Compound & Space group & System & Functional & Remark & Result \\
\hline
tantalum monoarsenide (TaAs) & I4$_{1}$md & suspended (001)-oriented film, 4.1 nm in thickness,, asymmetrically terminated, 28 atomic layers with Ta topmost, temperature 300 K, transport axis: in-plane <100> with the larger conductance, atomic-sphere-projected & r²SCAN & the relaxation wasn't fully converged; magnetic here, unlike the bulk, perhaps spuriously; its moments are unsure & relative contribution of atomic layer 7 from the top (tantalum) to the ballistic conductance 3.8 %; relative contribution of atomic layer 8 from the top (arsenic) to the ballistic conductance 0.5 %; relative contribution of atomic layer 9 from the top (tantalum) to the ballistic conductance 2.7 %; relative contribution of atomic layer 10 from the top (arsenic) to the ballistic conductance 0.5 %; relative contribution of atomic layer 11 from the top (tantalum) to the ballistic conductance 2.9 %; relative contribution of atomic layer 12 from the top (arsenic) to the ballistic conductance 0.4 % \\
monoclinic zirconium oxide & - & Ag dopant on a Zr site, charge -2, spin 1/2, about C1 symmetry, nucleus: Ag with 4 O at 2.07 to 2.21 Å, part of the defect and with the most spin & HSE & - & net spin within the atom's Voronoi cell 0.527 electrons; s-projected spin magnetization within the atom's PAW sphere -0.005 electrons; PAW-sphere p spin population of the atom -0.003 electrons; d-orbital spin population in the atom's PAW sphere 0.544 electrons \\
an O vacancy with added NH near the interface of amorphous SiO2 on amorphous InGaZnO4 & - & 0.3 Å into the amorphous SiO2 from interface 1 & HISS & one site in one model; a metastable level in HSE06; the passivant doesn't stay bonded at the defect; includes a wider rearrangement of the stack; an unsure charge correction; the same calculation in HSE06 missed its lab check & defect level (+6/+5) above E$_{V}$ of a-InGaZnO$_{4}$ 2.60 eV; defect level (+5/+4) above E$_{V}$ of a-InGaZnO$_{4}$ 0.63 eV; defect level (+4/+3) above E$_{V}$ of a-InGaZnO$_{4}$ 1.17 eV \\
[Cr(C$_{2}$H$_{3}$O$_{2}$)(H$_{2}$O)$_{5}$]²⁺ + C$_{2}$H$_{3}$O$_{2}$⁻ = [Cr(C$_{2}$H$_{3}$O$_{2}$)$_{2}$(H$_{2}$O)$_{4}$]⁺ + H$_{2}$O (aqueous) & - & ligand, in any protonation state: acetate & r2SCAN-D4/SMD//B3LYP-D4 with 12 explicit outer waters & the same calculation in ωB97M-V/SMD missed its lab check; the method's mean absolute error on like measurements is 2.9 log units & binding constant expressed as log10 K at 25 °C 3.4 \\
ordered Hf$_{0.5}$Zr$_{0.5}$O$_{2}$ & Pc & pair made of a La dopant on a Hf site and an interstitial H atom, polar orthorhombic phase, Hf and Zr in alternate (001) planes, charge +1, spin 1/2, about C1 symmetry, nucleus: Zr with 7 O at 2.02 to 2.30 Å, 4.01 Å from the atom with the most spin & DD-PBE0 on HSE06 geometries & a lower, rearranged state exists; the isotropic part is numerically unsure by about 3 MHz; the isotropic part lacks core polarization & a$_{iso}$(⁹¹Zr) -14.3 MHz \\
interstitial H in the near-interface region of the HfO$_{2}$/In-terminated InP(001) system & - & 4.3 Å into the amorphous HfO2 from interface 1, the upper cation-terminated (001) face of InP against HfO2, bonded to 1 O at charge +1, bonded to 3 Hf at charge -1 & TASK & one site in one model; shallow levels aren't counted; includes a wider rearrangement of the stack & defect charge q stable over the whole InP bandgap 1 e \\
S substituted for one Ta atom 0.9 Å beneath the N-terminated (10$\bar{1}$1) surface of ε-TaN & - & S moves off-site on relaxation & rev-vdW-DF2 & this method missed its lab check on pure metals; metastable, as the impurity lies over 1 eV lower away from the site & substitution energy of S for Ta (S referenced to gas-phase H$_{2}$S minus H$_{2}$, Ta to solid Ta) 2.17 eV; solute segregation energy (zero at the corresponding site 3.3 Å deep, negative where this site is more stable) -2.80 eV \\
Ru_6 on hydroxylated monoclinic HfO$_{2}$($\bar{1}$11), terminal OH density 2.3 nm⁻², bridging OH density 2.3 nm⁻² & - & lowest-energy isomer identified, without surface reaction & HSE06+D3(BJ)//r2SCAN+rVV10 & the same calculation in r2SCAN+rVV10 missed its lab check; the intact adatom is only metastable; rests on an intact structure that is metastable against reacting with the surface & −E$_{form}$ per atom of the adsorbed cluster, relative to isolated adatoms (positive = stable) 1.09 eV \\
gaseous VCl3(NHMe) & - & name: trichloro(methylamido)vanadium & binary-encounter-Bethe (BEB) theory on G0W0 levels//ωB97X-D3(BJ) & not checked against measurements & maximum total electron-impact ionization cross section 19.2 Å²; electron energy at the peak of the ionisation cross section 73 eV \\
gas-phase ion-pair formation e⁻ + SiF3(NMe2) → SiF3⁻ + NMe2⁺ (rearranged) + e⁻ & - & - & PBE0-D3(BJ)//ωB97X-D3(BJ) & not checked against measurements & minimum energy thermochemically required for the reaction at 0 K 7.91 eV \\
Si-Ge bond breaking by H2O, with assistance from NH$_{3}$, in the water-solvated SiH(OH)$_{2}$-GeH$_{3}$ cluster model of SiGe & - & 3 additional explicit H₂O, etchant at 1 mol L⁻¹, associative reaction path & LC-ωPBE-D3(BJ)/SMD//B3LYP-D4 & this method missed its lab check & G(reactant complex) − G(separated reactants) at 25 °C 12.3 kJ mol⁻¹; Gibbs free energy of the first transition state (Si-O bond formation and H transfer) relative to the separated reactants at 25 °C 51.5 kJ mol⁻¹; relative free energy ΔG of the adduct IM1 at 25 °C (separated reactants taken as zero) 40.5 kJ mol⁻¹; G(INT2) − G(separated reactants) at 25 °C (bond broken, new group on the center) 12.9 kJ mol⁻¹; G$_{rel}$ of the 3rd TS (H transfer, T = 25 °C, zero at separated reactants) 21.4 kJ mol⁻¹; Gibbs free energy of the product complex relative to the separated reactants at 25 °C -72.3 kJ mol⁻¹ \\
zircon-type hafnium orthosilicate & - & pair made of a Ti dopant on a Hf site and an O vacancy, charge -1, spin 1/2, about Cs symmetry, nucleus: O with 1 Si at 1.64 Å, 1 Hf at 2.09 Å and 1 Ti at 2.21 Å, 2.21 Å from the atom with the most spin & PBEsol on HSE06 geometries & - & ¹⁷O isotropic hyperfine coupling constant 2.93 MHz; electron–nuclear dipolar coupling constant T for ¹⁷O (A∥ = A$_{iso}$ + 2T) -0.90 MHz; net spin within the atom's Voronoi cell 0.003 electrons \\
AlN:Se (P63mc, [Se] = 3.0×10²¹ cm⁻³, 6.25% of N sites) & - & periodic dopants in charge state q = 0, undoped lattice parameters from r2SCAN, w/o SOC & HSE06 on r2SCAN geometries & not checked against measurements; the structure may be peculiar to so small a cell & calculated second-lowest majority-spin in-gap impurity band, mean energy above the VBM 3.12 eV; calculated second-lowest majority-spin in-gap impurity band bottom above the VBM 2.56 eV; calculated top of the second-lowest in-gap impurity band (majority spin) vs. VBM 3.38 eV; fractional occupancy of the second-lowest impurity band in the band gap, majority spin 100 %; Se weight of the second-lowest majority-spin in-gap impurity band 1 %; neighbor-atom character around Se of the second-lowest in-gap impurity band in the majority-spin channel 38 % \\
Al(CH3)2 adsorbed on Al/Ni-terminated NiAl(110) precovered with 3.0 Me-amd per nm² & - & 1.64 nm² cell, Me-amd: N,N'-dimethylacetamidinate & r2SCAN+rVV10//rev-vdW-DF2 & the same calculation in rev-vdW-DF2 missed its lab check on clean surfaces; the clean surface's cell may differ in width & shift in adsorption energy vs. the clean surface (positive if weaker) 0.31 eV \\
amorphous In-Ga-Zn oxide (In:Ga:Zn = 3:1:1) & - & O atom (bonded to 2 In, 1 Ga and 1 Zn; to 2 In and 1 Ga without the defect; 3.36 Å from the defect) at an O vacancy (charge +2; the missing O was bonded to 3 In; nearest metals In at 2.4 Å, In at 2.5 Å, In at 3.0 Å, Zn at 3.1 Å and In at 3.2 Å) & LAK on r2SCAN geometries & such values missed their lab check; a learned potential made the glass & ¹⁷O C_Q 4.10 MHz \\
gaseous FeCp(SiH3)(CO)2 & - & name: dicarbonyl(cyclopentadienyl)(silyl)iron & G0W0@ωB97X-D3(BJ)//ωB97X-D3(BJ) & not checked against measurements & BE of occupied level 13 (levels counted from the highest, degeneracies grouped) 15.4 eV; BE of occupied level 14 (levels counted from the highest, degeneracies grouped) 15.5 eV; BE of occupied level 15 (levels counted from the highest, degeneracies grouped) 15.9 eV; BE of occupied level 16 (levels counted from the highest, degeneracies grouped) 17.3 eV; BE of occupied level 17 (levels counted from the highest, degeneracies grouped) 18.3 eV; BE of occupied level 18 (levels counted from the highest, degeneracies grouped) 18.5 eV \\
amorphous ternary oxide containing indium and gallium in a mole ratio of 2 to 1 & - & In atom (bonded to 7 O; to 6 O without the defect; 2.71 Å from the defect) at an O vacancy holding two H (charge +2; as one H on metal and a hydroxyl; the missing O was bonded to 2 In and 2 Ga; nearest metals Ga at 1.9 Å, In at 2.2 Å, In at 2.3 Å, Ga at 3.3 Å and Ga at 3.5 Å) & r²SCAN & not checked against measurements; a learned potential made the glass; without the cell's charged background, about 0.2 eV higher per unit of positive charge; with the core hole its sign may differ & initial-state contribution to the In 1s binding energy shift from the average over In atoms in the defect-free film 0.23 eV; ΔE$_{B}$(In 1s, initial state) with respect to the same site in the defect-free cell 0.23 eV \\
reaction Rh(C2H4)2(Cp)* → Rh(C2H4)2* + (Cp)* on Rh(111) precovered with 10.2 O per nm² & - & supercell area of 1.57 nm² & harmonic transition-state theory on RPBE//rev-vdW-DF2 & the barrier may be too high, as the path starts above the reactants' lowest state; DFT didn't follow the whole path; may be too fast, as any rise to the separated fragments isn't counted & log10 of the reactive sticking coefficient at 300 °C, neglecting site blocking by the layer -23.3 \\
polar Pca2₁ ZrO$_{2}$ containing Nd on 6.25% of cation sites together with compensating O-site vacancies on 1.56% of O sites & - & (001) film, 0% biaxial strain, Zr$_{30}$Nd$_{2}$O$_{63}$ SQS cell, homogeneous polarization switching via Pbcm with O crossing the cation planes & r²SCAN & the same calculation in r2SCAN+rVV10 missed its lab check; real films switch at far lower fields & E$_{c}$,int from the path's maximum slope, forward direction 15.3 MV/cm; intrinsic coercive field from the maximum slope of the switching path, backward 14.9 MV/cm \\
β-Si$_{3}$N$_{4}$(0001) termination carrying 6.0 NH$_{2}$ + 6.0 NH per nm² & - & C atom (in a molecule with no bond to the surface; bonded to 3 H and C; one of 6 alike) of intact adsorbed 2,2,6,6-tetramethyl-3,5-heptanedione (enol), surface coverage 0.67 nm⁻² & r2SCAN ΔSCF on r2SCAN+rVV10 geometries & not checked against measurements & core-level C 1s binding-energy shift (relative to C bonded to 3 H and C in gaseous Hthd, a mean over 6 such atoms) -1.17 eV; initial-state part of the C 1s shift (relative to C bonded to 3 H and C in gaseous Hthd, a mean over 6 such atoms) -0.22 eV; final-state (screening) part of the C 1s shift (relative to C bonded to 3 H and C in gaseous Hthd, a mean over 6 such atoms) -0.95 eV \\
aluminium nitride (AlN) & - & vanadium dopant on an Al site, charge -1, spin 3/2, about C1 symmetry, nucleus: Al with 4 N at 1.86 to 1.91 Å, 3.03 Å from the atom with the most spin & PBEsol on HSE06 geometries & the sign means little, as η is near 1 & quadrupole coupling constant C$_{Q}$(²⁷Al) -1.27 MHz \\
the reaction AlCl3* → AlCl2* + Cl* on Al-terminated γ-TiAl(110) precovered with 4.4 N(CH3)2 per nm² & - & 1.37 nm² cell & RPBE//rev-vdW-DF2 & the saddle has no imaginary mode on a rigid slab; the layer rearranges into a higher form than its reference, and a lower one may exist; it binds differently on the clean surface & change in transition-state energy from the clean surface, with both energies relative to the gas 2.10 eV \\
an α-In2Se3-type monolayer of Al2Te3 & - & in a form with sixfold metals and the middle anion off-centre, on its own relaxed lattice & GGA-PBEsol & not checked against measurements; the gap closes away from the polar form, so it's sensitive to the k-mesh & ΔE relative to the polar phase 1.78 meV per 5-atom cell \\
β-gallia & C2/m & pair made of a N dopant on an O site and a Ga interstitial, charge +1, spin 1/2, on the O site with 3 Ga at a mean 1.87 Å, about Cs symmetry, nucleus: O with 3 Ga at 1.84 to 1.98 Å, 3.08 Å from the atom with the most spin, mean of 2 alike & r2SCAN on HSE06 geometries & this charge is never the stable one; in a test radical the isotropic part was over 25% off the all-electron value & ¹⁷O isotropic hyperfine coupling constant -78.8 MHz; electron–nuclear dipolar coupling constant T for ¹⁷O (A∥ = A$_{iso}$ + 2T) -11.6 MHz \\
Cr segregated at the Σ5 (310)[001] symmetric tilt grain boundary in bcc Mo & - & lowest-energy interstitial site, one solute atom per 0.78 nm² & r²SCAN & this method missed its lab check & segregation energy ΔE$_{seg}$ from a bulk Mo substitutional site (negative if bound) 1.00 eV \\
hafnium monocarbide (HfC) & Fm$\bar{3}$m & tensile axis ∥ [111], all other σ$_{ij}$ = 0 & r²SCAN & past the first instability in r2SCAN & d(Hf–C) of the most stretched bond at tensile strain ε = 17.5% 2.430 Å; d(Hf–C) of the most stretched bond at tensile strain ε = 20% 2.448 Å; d(Hf–C) of the most stretched bond at tensile strain ε = 22.5% 2.465 Å; d(Hf–C) of the most stretched bond at tensile strain ε = 25% 2.484 Å; d(Hf–C) of the most stretched bond at tensile strain ε = 27.5% 2.503 Å; d(Hf–C) of the most stretched bond at tensile strain ε = 30% 2.523 Å \\
amorphous ternary oxide containing indium and zinc in a mole ratio of 1 to 2 & - & O atom (bonded to 2 In and 2 Zn; 2.96 Å from the defect) at an O vacancy holding one H (charge +1; as H on metal; the missing O was bonded to 1 In and 3 Zn; nearest metals Zn at 1.7 Å, Zn at 2.0 Å, Zn at 2.3 Å, In at 2.8 Å and In at 3.1 Å) & LAK on r2SCAN geometries & such values missed their lab check; a learned potential made the glass; includes a lasting rearrangement of the glass & ¹⁷O C_Q -3.20 MHz \\
Rh_6/ZnO(10$\bar{1}$0) (wurtzite, bare surface) & - & lowest-energy isomer identified, without surface reaction & rev-vdW-DF2 & the same calculation in r2SCAN+rVV10 missed its lab check; the intact adatom is only metastable; rests on an intact structure that is metastable against reacting with the surface & −E$_{form}$ per atom of the adsorbed cluster, relative to isolated adatoms (positive = stable) 1.68 eV; single-atom removal energy, referenced to an isolated adatom on the surface 2.14 eV \\
diamond-cubic Ge & Fd-3m & N on Ge's site next to Si on Ge's site, at the measured lattice, charge 0, spin 1/2, about Cs symmetry, nucleus: Ge with 4 Ge at 2.45 Å, 4.0 Å from the atom with the most spin, mean of 2 alike & HSE & the isotropic part lacks core polarization & ⁷³Ge isotropic HF parameter a -13.3 MHz; b(⁷³Ge) (hyperfine tensor with A∥ = a + 2b) -2.01 MHz \\
additional S atom in a-MoN & - & one cell, deepest site, neighbors: Mo (2.32 Å), Mo (2.48 Å), Mo (2.71 Å), Mo (2.82 Å), ZPE excluded & RPBE on rescaled r2SCAN geometries & not checked against measurements; a most stable site has a host atom moved to another place, and a lower one may have been missed; a learned potential made the glass & energy of solution per solute atom at the most favorable site with respect to gas-phase triplet S$_{2}$ -0.64 eV \\
threefold-coordinated Si atom bonded to two Si and one O, close to the SiO$_{2}$/Si(001) interface & - & 1.2 Å into the Si from interface 1, total charge 0, reaction: Si• + HF → Si-F + H & HISS & one path at one site in one model; not checked against measurements & energy of the separated products relative to the separated reactants -0.36 eV \\
Aurivillius-phase SrBi2Ta2O9 & Cmc21 & interstitial Pd & HSE & a lower state may be missing; this method missed its lab check on levels & full width at half maximum of the emission band at room temperature for hole capture at charge +1 0.73 eV \\